Computed values

r2SCAN+D3(BJ)-ATM run on Sc2In3GaN6 in Pm, V(Sc)× (site 1 of 2), 24-atom cell finished: net spin moment of the cell = 3 μB, largest spin moment on one atom = 0.521 μB
SOGGA run on Sr2Pt2Pd2P3 in I-4m2 (remark: doubtful: it includes the strain energy of another functional's geometry) finished: energy of formation = -0.94 eV per atom
LDA run on SrPbZn2O2S2 in P3m1 finished: volume = 18.4 Å³ per atom
r²SCAN run on NiCu11Sn4 in Pmm2, Sn(Cu)× (site 2 of 6), 32-atom cell, from the pure elements (remark: doubtful) finished: defect formation energy = 1.44 eV
HSE run on YTlGeBr6 in P312 finished: volume = 37.4 Å³ per atom
GGA-PBEsol run on RuFeIr3, (001) surface slab, about 10 Å thick (on the ordered crystal's own axes) finished: lattice constant a = 2.694 Å, lattice constant b = 9.740 Å, mean distance to the nearest neighbour = 2.580 Å, height between the outermost atoms = 8.224 Å
HSE run on Nb2Mn3Ge in R-3m (remark: doubtful: the cell isn't fully relaxed) finished: bulk modulus = 136 GPa
GGA-PBEsol run on CaZn in Cmcm, neutral He interstitial, 24-atom cell finished: density of states within about 0.4 eV of the Fermi level = 0.750 states/eV per atom
HSE run on Na4TlI5 in Immm, (001) surface, 11.5 Å film finished: surface energy = 0.21 J/m²
PBEsol+DMFT run on (10-10)-oriented Zr3Ir2RhGa3 surface in P-62m, 6.2 Å film finished: largest lasting moment of a d shell in the paramagnet = 0.053 μB, largest instantaneous moment of a d shell = 1.196 μB, mass enhancement of the quasiparticles = 1.008
HSE run on Nb6CN2, (10-10) surface slab, about 9 Å thick (on the ordered crystal's own axes), with Ti for the outermost Nb finished: density of states within about 0.2 eV of the Fermi level = 0.282 states/eV per atom
GGA-PBEsol run on (110)-oriented V3P surface in I-4, 13.1 Å film finished: density of states within about 0.2 eV of the Fermi level = 0.966 states/eV per atom